DFT results

r²SCAN+rVV10 gives ZrO2 (polar orthorhombic Pca2₁) doped with Gd on 6.25% of the cation sublattice and charge-balanced by vacancies on 1.56% of O sites (coherently strained (111) film, +2% biaxial, disorder represented by one Zr30Gd2O63 quasirandom cell, single ferroelectric domain, 1-axis long, 3-axis parallel to the fluorite-referenced polarization) (remark: functionals disagree widely) an e33^clamped-ion of 0.57 C/m2 and an internal-strain term of e33 of -1.31 C/m2.